Simulation summary

N2 Ti1 Zr1 (space group R-3m), substitutional vanadium impurity at the Ti site, dopant: V, 14.3%
functional: optB88-vdW
near-Fermi-level density of states (DOS, window half-width ≈ 0.4 eV): 0.425 states/eV per atom

C (space group R-3m), 2D form, 3L
functional: r²SCAN+rVV10
cleavage energy: 0.4 J m⁻²